Computed values

[PBEsol] BaCuP (P63/mmc) (remark: doubtful): resistivity from phonons at 300 K (in the basal plane) = 38.60 μΩ cm, resistivity from phonons at 300 K (along c) = 91.92 μΩ cm, electron-phonon coupling constant λ = 0.175, electrons' mean free path at 300 K = 12.18 nm
[r2SCAN] YTiB4 (No. 191), cell parameters taken from YZrB4: resistivity from phonons at 300 K (in the basal plane) = 10.20 μΩ cm, resistivity from phonons at 300 K (along c) = 14.43 μΩ cm, electron-phonon coupling constant λ = 0.303, electrons' mean free path at 300 K = 11.73 nm